Simulation summary

* gaseous W(CO)4(thf), name: tetracarbonyl(tetrahydrofuran)tungsten: ωB97X-D3(BJ) stockholder (Hirshfeld) charge on W 0.12 e, least positive net Hirshfeld charge on one coordinated CO -0.15 e, most positive Hirshfeld charge on a single CO ligand -0.07 e, net Hirshfeld charge of the tetrahydrofuran ligand 0.32 e